Computed values

MACE-MPA-0+D3(BJ) (machine-learned potential) predicts that Mg2Al2S3Te2 in P-3m1, No. 164 (-2.4% (0001) biaxial strain) has an energy relative to the unstrained structure of 10.38 meV atom⁻¹ and an average in-plane stress (tensile positive) of -3.043 GPa.

r2SCAN+rVV10 predicts that 3R-MoTe2 (+3% (0001) biaxial strain) has an energy relative to the unstrained structure of 20.26 meV atom⁻¹ and an average in-plane stress (tensile positive) of 4.124 GPa.